{"compound": "F6 Fe2 Rb1", "space_group": "P42/mmc", "system": "transition: Néel", "method": "r²SCAN+U fit to orders, mean field", "molecular-field Néel point (fit to ordered spin states) [K]": 311}